Computed values

At the r2SCAN meta-GGA level, CrGa2Sb2 [No. 72] shows a Cr–Ga nearest-neighbor distance of 2.66 Å and a Ga–Sb nearest-neighbor distance of 2.73 Å.

At the r2SCAN meta-GGA level, Sc5Mg2Fe2 [No. 64] shows a Fe–Fe nearest-neighbor distance of 2.12 Å, a Sc–Fe nearest-neighbor distance of 2.71 Å and a Sc–Mg nearest-neighbor distance of 3.17 Å.

At the r2SCAN meta-GGA level, rruffite (Ca2Cu(AsO4)2·2H2O) shows a H–O nearest-neighbor distance of 0.98 Å, an As–O nearest-neighbor distance of 1.67 Å, a Cu–O nearest-neighbor distance of 1.93 Å and a Ca–O nearest-neighbor distance of 2.38 Å.

According to r2SCAN meta-GGA, LaMgGa2Al [No. 119] has a Ga–Ga nearest-neighbor distance of 2.50 Å, a Ga–Al nearest-neighbor distance of 2.68 Å, a Mg–Ga nearest-neighbor distance of 2.68 Å and a La–Ga nearest-neighbor distance of 3.33 Å.